Computed values

According to one-shot HSE06 on r2SCAN+rVV10 orbitals and geometries, a vacuum-separated Hf$_{0.5}$Zr$_{0.5}$O$_{2}$ (011) slab containing 8 cation planes and constructed from the non-centrosymmetric orthorhombic structure (space group Pca2_1) (polar axis c, Hf and Zr in alternate planes, with 1 × (O added as a peroxide) on each face per 37 Å² cell, faces named by its polarization as cut) (remark: not checked against measurements; the film left that phase as it relaxed, and what it became depends on the search; the k-mesh can miss a band edge) has an ionization energy at the positive polar face of 7.32 eV, an E$_{vac}$ − E$_{VBM}$ at the negative polar surface of 7.32 eV, an electron affinity of the positive polar surface of 1.76 eV, an electron affinity of the negative polar surface of 1.75 eV and a theoretical energy gap (counting any surface states) of 5.6 eV.
According to r2SCAN+rVV10, a parallel-plate capacitor of wurtzite-type Al$_{0.67}$Sc$_{0.33}$N(0001) with both Pt(111) plates grounded (8 cation planes thick, ordered alloy with zigzag chains of the rarer cation, fcc Pt strained to fit the film, abrupt single-domain model, polarized from bottom to top, with one N moved from the film's outermost layer into the electrode at the top interface, one per 55 Å², neutral cell) (remark: not checked against measurements) has an energy to transfer that N atom into the electrode of 3.10 eV, a defect-to-bottom-electrode electron transfer (Bader, electrode atoms only) of 0.17, an excess Bader electron count due to the defect, summed over the top electrode's own atoms of 0.80, a Bader charge on the moved N atom of -0.68 e and a penetration depth of the moved N into the electrode, measured from its first metal plane of 1.59 angstrom.
According to r2SCAN+rVV10, the reaction N-H* + HfBr4 → N-HfBr3* + HBr (first ligand exchange) on NH$_{2}$/NH-terminated β-Si$_{3}$N$_{4}$(0001) (6.0 NH$_{2}$ nm⁻², 6.0 NH nm⁻²) (1.50 nm² surface cell) (remark: not checked against measurements) has an E$_{ads}$ before reaction (negative = bound) of -1.23 eV.
According to PBEsol ΔSCF on r2SCAN+rVV10 geometries, a Si atom (in a molecule with no bond to the surface; bonded to 2 N and 2 C) of intact adsorbed SiMe2(NMe2)2 on hydroxylated alpha-phase Al$_{2}$O$_{3}$ (0001) with 15.3 × 10¹⁴ bridging OH groups per cm² (surface coverage 0.73 nm⁻²) (remark: its lab check passed, but had no case like this) has a Si 2p3/2 BE (vs. E$_{vac}$ of the adsorbate-free surface, one-point calibration to experiment) of 105.51 eV.
According to ωB97X-D3(BJ), the TS for gas-phase activation of CH3CH2I by IrCl3 via oxidative addition to form Ir(C2H5)Cl3I (triplet PES) has a breaking carbon–iodine bond distance of 2.57 angstrom, a bond order (Mayer) of the C–I bond undergoing cleavage of 0.46, a r_Ir–C (forming bond) of 2.11 angstrom, a Mayer bond order (MBO) of the Ir–C bond being formed of 0.63, a r_Ir–I (forming bond) of 2.65 angstrom and a Mayer bond order (MBO) of the Ir–I bond being formed of 0.65.
According to hybrid DFT (HSE06), F on O's site next to Zr on Y's site in cubic Y2O3 (Ia-3) (charge +1, spin 1/2, on the Y site with 6 O at a mean 2.28 Å, about C1 symmetry, nucleus: O with 4 Y at 2.24 to 2.31 Å, 4.19 Å from the atom with the most spin) has a ¹⁷O HFC principal value A$_{ii}$ (lowest in magnitude) of -5.96 MHz, an oxygen-17 hyperfine interaction tensor eigenvalue with the middle absolute value of -6.08 MHz, a principal component of A(¹⁷O) with the largest absolute value of -14.5 MHz and a core-polarization contribution to the ¹⁷O isotropic hyperfine coupling constant of 1.95 MHz.
At the r2SCAN ΔSCF on HSE06 geometries level, an added N atom (bonded to 2 Ga at 1.91 to 1.95 Å, 1 Zn at 1.95 Å and 1 In at 2.17 Å; 2.2 Å into the amorphous InGaZnO4 from the interface) at an O vacancy with added N (charge -1; 2.2 Å into the amorphous InGaZnO4 from the interface) in a stack of model 2 of an amorphous SiO$_{2}$ film on amorphous InGaZnO$_{4}$ (remark: atoms' shifts narrowly missed their lab check; one small model of the interface; includes a wider rearrangement of the stack) shows a XPS binding energy of N 1s from the valence-band edge of amorphous InGaZnO$_{4}$, with single-line calibration to experiment of 394.80 eV.
According to G0W0@ωB97X-D3(BJ)//ωB97X-D3(BJ), gaseous FeCl(CO)4 (name: tetracarbonylchloroiron) (remark: not checked against measurements) has an ionisation energy of occupied level 13, counted from the highest, degenerate levels grouped of 11.4 eV, an ionisation energy of occupied level 14, counted from the highest, degenerate levels grouped of 15.4 eV, an ionisation energy of occupied level 15, counted from the highest, degenerate levels grouped of 15.5 eV, an ionisation energy of occupied level 16, counted from the highest, degenerate levels grouped of 15.5 eV, an ionisation energy of occupied level 17, counted from the highest, degenerate levels grouped of 16.7 eV and an ionisation energy of occupied level 18, counted from the highest, degenerate levels grouped of 17.0 eV.
According to harmonic transition-state theory on r2SCAN+rVV10//rev-vdW-DF2, the reaction RhCp(CO)2* → Rh(CO)2* + (Cp)* on Rh(211) precovered with 7.9 NH per nm² (surface cell area 1.78 nm²) (remark: the same calculation in rev-vdW-DF2 missed its lab check on clean surfaces' barriers; an adsorbate's ring lies on the surface, and has nearly left its metal; the slab's lower magnetic state isn't used; may be too fast, as any rise to the separated fragments isn't counted) has a log₁₀ of the forward rate constant k$_{f}$ (s⁻¹) at 200 °C of -0.4, a log₁₀ of the forward rate constant k$_{f}$ (s⁻¹) at 300 °C of 1.9 and a log₁₀ of the forward rate constant k$_{f}$ (s⁻¹) at 400 °C of 3.6.
At the r2SCAN+rVV10 with HSE06 band edges level, the point defect Cl$_{\mathrm{Se}}$ in GeAsSe (Pnna) (growth conditions chosen to minimise the dopant's formation energy, chemical potentials of -1.43 eV (Cl) and -0.5 eV (Se) referenced to the elements) (remark: not checked against measurements) shows an E$_{form}$ at the VBM (q = -3) of 7.45 eV.
At the DD-PBE0 on HSE06 geometries level, the Li$_{\mathrm{i}}$–Sn$_{\mathrm{Hf}}$ center in monoclinic hafnium oxide (P2$_{1}$/c) (charge 0, spin 1/2, about C1 symmetry, nucleus: O with 3 Hf at 2.15 to 2.23 Å and 1 Sn at 2.17 Å, 2.17 Å from the atom with the most spin) (remark: this charge is never the stable one) shows an a$_{iso}$(¹⁷O) of -58.2 MHz, an axial component of the ¹⁷O hyperfine tensor, (A∥ − A$_{iso}$)/2 of -10.5 MHz, a C$_{Q}$(¹⁷O) of -1.31 MHz and a N↑ − N↓ in the atom's Voronoi cell of 0.073 electrons.
At the DFT (r2SCAN) level, an In atom (with a share of the trapped electrons; neighbours O at 2.11, 2.13, 2.15, 2.56 and 2.64 Å; nearest metal Ga at 2.71 Å; 1.66 Å from the defect) at an O vacancy (charge 0; the missing O was bonded to 1 In and 2 Ga; nearest metals Ga at 1.6 Å, In at 1.7 Å, Ga at 1.9 Å, Ga at 3.0 Å and Ga at 3.4 Å) in In-Ga-O in the amorphous phase (In:Ga at. ratio 1:2) (remark: such values missed their lab check, which had only other elements; a learned potential made the glass) shows a ¹¹⁵In nuclear quadrupole coupling constant (C_Q) of 218 MHz and an asymmetry parameter η of the electric field gradient tensor of 0.72.
At the LAK on r2SCAN geometries level, an O atom (bonded to 1 In, 1 Ga and 1 Zn; 3.43 Å from the defect) at an O vacancy with one H 2.0 Å away (charge -1; as H on metal; the missing O was bonded to 1 In and 2 Ga; the metals nearest to the vacant site are In at 1.5 Å, Ga at 2.0 Å, Ga at 2.6 Å, Zn at 3.3 Å and Ga at 3.4 Å) in amorphous In-Ga-Zn-O (In:Ga:Zn = 2:3:1) (remark: such values missed their lab check; a learned potential made the glass; it may ionize in a larger cell; metals trap two of the electrons, and in HSE06 such forms are almost never as stable as charge +1) shows a nuclear quadrupole coupling constant C_Q of ¹⁷O of 4.95 MHz.
At the HSE06 + one-dimensional multiphonon theory level, the point defect Cr$_{\mathrm{B}}$ in boron nitride (F$\bar{4}$3m) (overall spin moment 3 μB when the defect charge is 0, 4 μB when it is -1) (remark: such values missed their lab check badly, and real capture can be far faster) shows a direct NMP electron capture cross section, 300 K, charge state 0 of 4.6e-17 cm², a direct NMP electron capture cross section, 150 K, charge state 0 of 5e-17 cm², a direct NMP electron capture cross section, 450 K, charge state 0 of 5.8e-17 cm², a direct multiphonon rate coefficient for electron capture at room temperature into the defect with initial charge q = 0 of 8.4e-10 cm³/s and an E$_{σ}$ for electron capture near 300 K, initial charge state q = 0 of 0.01 eV.
At the transition-state theory with Eckart tunneling on PW6B95-D3(BJ)//ωB97X-D3(BJ) level, the gas-phase protolysis Ti(NH2)2Cl2 + NH3 → Ti(NH2)3Cl + HCl (remark: the same calculation in ωB97M-V missed its lab check on rates) shows a log10 k$_{HPL}$ at 100 °C (k in cm³/molecule/s) of -22.3, a log10 k$_{HPL}$ at 200 °C (k in cm³/molecule/s) of -20.4, a log10 k$_{HPL}$ at 300 °C (k in cm³/molecule/s) of -19.2 and a log10 k$_{HPL}$ at 400 °C (k in cm³/molecule/s) of -18.3.
At the RPBE level, the Σ7 (321)[-111] symmetric tilt grain boundary in bcc W (loading along the GB normal at 0 K, no Poisson relaxation, 60-site bicrystal cell, narrowest dimension 5.5 Å, GB separation 13 Å, cutoff 450 eV, strain from clean bicrystal length L$_{0}$, σ > 0 in tension) (remark: not fully relaxed) shows a normal component of stress at 15% extension of 14.7 GPa and a normal component of stress at 18% extension of 16.2 GPa.
At the r2SCAN on HSE06 geometries level, the Sc$_{\mathrm{Ga}}$–Ca$_{\mathrm{Ga}}$ center in wurtzite gallium nitride (charge 0, spin 1/2, about C1 symmetry, nucleus: Sc with 4 N at 2.01 to 2.08 Å, part of the defect, 4.9 Å from the atom with the most spin) shows a N↑ − N↓ in the atom's Voronoi cell of 0.000 electrons.
According to HISS, the F$_{\mathrm{i}}$–Si$_{\mathrm{C}}$ center in 4H-silicon carbide (P6$_{3}$mc) (quasi-cubic (k) C site, total magnetic moment 1 μB for q = +2 and 0 μB for q = +1, metastable configuration for q = +2) (remark: one charge is never the lowest (negative U); such values missed their lab check) has a reorganisation energy λ for q = +2, starting at the q = +1 equilibrium geometry of 0.51 eV and a reorganisation energy λ for q = +1, starting at the q = +2 equilibrium geometry of 0.60 eV.
According to PBE0-D3(BJ)//ωB97X-D3(BJ), the gas-phase oxidative addition IrCp + CH3OH → IrH(CH3O)Cp (remark: the same calculation in ωB97M-V missed its lab check on transition metals' reaction enthalpies; strong spin-orbit coupling is left out) has a heat of reaction ΔH at 298 K of -271.5 kJ mol⁻¹.
At the r2SCAN on r2SCAN+rVV10 geometries level, a surface O atom (bonded to 2 Zn, and to W of the adsorbate; 0.3 Å above the adsorbate-free surface's top heavy atom) beside the adsorbed product of the step WF6 → WF5* + F* on bare wurtzite ZnO(10-10) (coverage 0.75 per nm²) (remark: the product may have lower forms; less sure, as electrons probably drifted into a level that the hole pulls down) shows a net Bader charge of the core-ionized oxygen atom, core-hole charge included of -0.71 e.
At the DFT-PBEsol level, polar o-HfO$_{2}$ co-doped on the cation sublattice with Mg (3.12%) and Nb (6.25%) (unstressed, disorder represented by a single Hf$_{29}$Nb$_{2}$MgO$_{64}$ quasirandom cell) (remark: not checked against measurements) shows an a-axis lattice parameter of 5.222 angstrom, a b-axis length of 5.004 angstrom and a lattice parameter c of 5.033 angstrom.
At the r2SCAN-D4/SMD//B3LYP-D4 level, the wet-etch step in which H$_{3}$PO$_{4}$ in water breaks the W-O bond of the WO$_{3}$ cluster model WO$_{2}$(OH)-OWO$_{2}$OH (6 additional explicit waters, etchant concentration 1 mol/L, via initial coordination of the entering group to the metal) (remark: this method missed its lab check; the change with temperature is unreliable; the vibrations don't confirm a saddle; the metal has fewer neighbors than in many solids, so may react far more easily than its film; the metal may hold too few waters; ωB97M-V's barriers on metals are below measured ones; forms with a further bridge, which can be much lower, were left out) shows a decadic logarithm of the Eyring–Polanyi rate per bond in s⁻¹ at 80 °C with etchant at 1 mol dm⁻³ of 7.0 and a decadic logarithm of the Eyring–Polanyi rate per bond in s⁻¹ at 160 °C with etchant at 1 mol dm⁻³ of 8.0.
At the HSE06 on r2SCAN geometries level, an added Au atom in a-Al$_{2}$O$_{3}$ (net charge +3, Fermi energy at midgap, cell average over ground-state sites) (remark: not checked against measurements; a learned potential made the glass) shows a solution energy relative to a free Au atom of 3.13 eV.
At the DFT (r2SCAN) level, a free-standing 1.75 nm thick (100) film of CoSi (P213) (32 atomic layers, both faces Co/Si-terminated and cut 0.87 Å above the next Co/Si layer, with 5.2 F atoms/nm² adsorbed in an ordered layer on the top face, 300 K, current along the more conductive in-plane <100> axis) (remark: not checked against measurements; magnetic here, unlike the bulk, perhaps spuriously; functionals differ widely on its moments) shows a ballistic conductance per unit width for a Fermi level shift of -0.2 eV of 4.99 G₀/nm, a ballistic conductance per unit width for a Fermi level shift of -0.1 eV of 4.05 G₀/nm, a ballistic conductance per unit width for a Fermi level shift of +0.1 eV of 3.71 G₀/nm and a ballistic conductance per unit width for a Fermi level shift of +0.2 eV of 4.06 G₀/nm.